DFT results

* low-density non-crystalline InGaZnO4 (mass density 5.24 g/cm³), O atom (neighbours Zn at 1.93 Å (which has 4 O), In at 2.01 Å (3 O), In at 2.12 Å (5 O); 2.68 Å from the defect) at an O vacancy (charge +1; the missing O was bonded to 3 In and 1 Zn; nearest metals In at 1.6 Å, In at 2.0 Å, In at 2.8 Å, Zn at 2.8 Å and Zn at 3.3 Å): LAK on r2SCAN geometries (remark: a learned potential made the glass; this form is never the stable one in HSE06) net s spin on the atom (in its PAW sphere) 0.005 electrons, net p spin on the atom (in its PAW sphere) 0.093 electrons